At the r2SCAN+D3(BJ) level, Ag₁₁AuSn₄ (space group Pmmm) (middle pair) (remark: doubtful: it includes the strain energy of another functional's geometry) shows an E(pair) − E(isolated defects) of -0.022 eV. At the DFT-LDA level, a neutral Si-on-Ge antisite defect (SiGe) (site 8 of 8) in Ge₂Si (space group Pmm2) (48-atom cell, Si-rich) (remark: doubtful: it includes the strain energy of another functional's geometry) shows a formation energy E_f of 0.08 eV.